DFT results

In₂PN (#115); GGA-PBE; D_calc: 5.471 g/cm³; nearest-neighbor distance averaged over all atoms: 2.326 Å; a: 3.896 Å; unit-cell parameter c: 5.491 Å; mean N-site bond distance (CN = 4): 2.263 Å
C15 ScIr2 (Fd-3m), +1.6% biaxial strain in the (110) plane; GGA-PBE; D_calc: 13.77 g/cm³; nearest-neighbor distance averaged over all atoms: 2.760 Å; minimum first-shell coordination distance d_min of Ir: 2.586 Å; first-shell Ir bond distance (max.): 2.660 Å; lattice strain perpendicular to the (110) planes: -1.228 %